Formula; Case; Functional; Remark; Solution energy (taking up monoclinic TaON and giving off monoclinic HfO2) [eV per Ta]
a free-standing (101) film of 6 cation layers cut from tetragonal (P42/nmc) Hf0.5Zr0.5O2; indexed on a 3.6 × 3.6 × 5.2 Å cell, Hf and Zr in alternate planes, bare, doped with 1 Ta for Hf and 1 N for O per 45 Å² cell, dopants in the middle layers; one-shot HSE06 on r²SCAN+rVV10 orbitals and geometries; "not checked against measurements; the doped film is only metastable"; 0.543